DFT-LDA gives PtH2Br2 in Cmmm, No. 65 (remark: without LO-TO splitting) an ω_max(Γ) of 1987 1/cm. r²SCAN gives Rh2Au3 in I4/mmm, No. 139 (remark: without LO-TO splitting) an ω_max(Γ) of 191 1/cm.